Simulation summary

r2SCAN+U+rVV10 gives K₂WBr₄F₂ (space group C2/m, no. 12) a nearest neighbours (W–F) of 1.94 Å, a nearest neighbours (W–Br) of 2.57 Å and a nearest neighbours (K–F) of 2.76 Å.
r2SCAN+rVV10 gives AuInTe₂ (space group Pccm, no. 49) a nearest neighbours (Au–Te) of 2.58 Å and a nearest neighbours (In–Te) of 2.84 Å.
r2SCAN gives Cu₇AlSe₈ (space group C2, no. 5) a nearest neighbours (Cu–Se) of 2.35 Å and a nearest neighbours (Al–Se) of 2.40 Å.
r2SCAN gives Ba₃Rh₂HfO₉ (space group P-3m1, no. 164) a nearest neighbours (Rh–O) of 2.00 Å, a nearest neighbours (Hf–O) of 2.07 Å and a nearest neighbours (Ba–O) of 2.81 Å.
r2SCAN predicts that Mg₃Sc₄Se₈ (space group C2/m, no. 12) has a nearest neighbours (Mg–Se) of 2.70 Å and a nearest neighbours (Sc–Se) of 2.71 Å.
r2SCAN gives Mo₂Rh₂Pt (space group C2/c, no. 15) a nearest neighbours (Mo–Rh) of 2.65 Å and a nearest neighbours (Mo–Pt) of 2.68 Å.
r2SCAN gives Lu₂Mn₁₂P₇ (space group P-6, no. 174) a nearest neighbours (Mn–P) of 2.30 Å and a nearest neighbours (Lu–P) of 2.83 Å.
r2SCAN predicts that MgCo₆SbAs₃ (space group P-6m2, no. 187) has a nearest neighbours (Co–As) of 2.27 Å, a nearest neighbours (Co–Sb) of 2.47 Å and a nearest neighbours (Mg–As) of 2.84 Å.
r2SCAN predicts that Fe₃Ni₄ (space group I4/mmm, no. 139) has a nearest neighbours (Fe–Ni) of 2.40 Å.
r2SCAN+U predicts that Sr₃Mn₂TaO₉ (space group P-3m1, no. 164) has a nearest neighbours (Mn–O) of 1.93 Å, a nearest neighbours (Ta–O) of 1.97 Å and a nearest neighbours (Sr–O) of 2.70 Å.
r2SCAN+rVV10 gives KCrSnTe₃ (space group P2₁/m, no. 11) a nearest neighbours (Cr–Te) of 2.76 Å, a nearest neighbours (Sn–Te) of 2.88 Å and a nearest neighbours (K–Te) of 3.39 Å.
r2SCAN gives Hf₃Ru₃Ge₂Si (space group P-62m, no. 189) a nearest neighbours (Ru–Si) of 2.45 Å, a nearest neighbours (Ru–Ge) of 2.60 Å and a nearest neighbours (Hf–Ge) of 2.74 Å.